We ran r2SCAN + transition-state theory on oxygen vacancy, amorphous InGaZnO4, 3 K/ps cooling (mean over sites) (remark: a learned potential made the glass; not checked against measurements) and found that its log10 of the vacancy hop rate (s⁻¹), lowest-barrier hop, charge state +2, 100 °C is 4.2, its log10 of the vacancy hop rate (s⁻¹), lowest-barrier hop, charge state +2, 250 °C is 6.7 and its log10 of the vacancy hop rate (s⁻¹), lowest-barrier hop, charge state +2, 400 °C is 8.1.